First-principles data

Task: estimate the DFT-r2SCAN result for an In atom (bonded to 6 O at 2.17 to 2.45 Å) in InGaZnO4 (amorphous, quench rate = 3 K/ps) (non-defective cell, melt-quench realization 8) (remark: such values missed their lab check, which had only other elements; a learned potential made the glass).
Answer: C_Q(¹¹⁵In) -130 MHz and ηQ 0.42